First-principles data

## hydroxylated m-ZrO2(-111) with 4.5 bridging OH/nm², reaction Ru(tmm)(CO)3 → Ru(tmm)(CO)2* + CO (Ru(tmm)(CO)3 = tricarbonyl(trimethylenemethane)ruthenium) at a full inhibitor layer of 3-hexyne (bound by hexyne + H* → C6H11*; 3.0 per nm²), less one molecule per cell,, 1.33 nm² periodic slab model
r²SCAN+rVV10 results
remark: not checked against measurements; the reference layer relaxed to a lower form; the separated products may be too high
reaction energy including product desorption, relative to the separated reactants: 1.61 eV

## amorphous-phase Ru65Al35, melt-quenched, static structure
PBEsol + Kubo-Greenwood results
remark: the same calculation in r2SCAN missed its lab check on glasses; a learned potential made the glass
resistivity at 0 K: 150 uOhm cm

## hydroxylated monoclinic HfO2(001) with 7.6 bridging OH/nm², reaction O-H* + TaCl5 → O-TaCl4* + HCl (first ligand exchange), 1.06 nm² simulation cell
ωB97M-V//r²SCAN+rVV10 results
remark: r2SCAN+rVV10 missed its lab check on barriers; a lower path may exist
ΔE‡ (from the adsorbed state): 0.85 eV
relative energy of the transition state (zero = separated reactants): -1.72 eV
overall reaction barrier, maximum energy rise from any state to a subsequent state, including product desorption: 0.85 eV

## Ta2AlC (space group P63/mmc), neutral Al-site vacancy
PBEsol on r²SCAN geometries results
remark: not checked against measurements
defect formation energy with the Al chemical potential set to bulk Al: 3.01 eV